| crystal | case | functional | remark | isotropic hyperfine constant a(²⁹Si) [MHz] | ²⁹Si anisotropic hyperfine parameter b (with A∥ = a + 2b) [MHz] |
|---|---|---|---|---|---|
| diamond cubic Si | substitutional boron impurity paired with cobalt at an interstitial site, charge 0, spin 1, about C3v symmetry, nucleus: Si with 4 Si at 2.35 to 2.36 Å, 4.54 Å from the atom with the most spin, mean of 3 alike | HSE | the isotropic part lacks core polarization | -3.67 | -0.45 |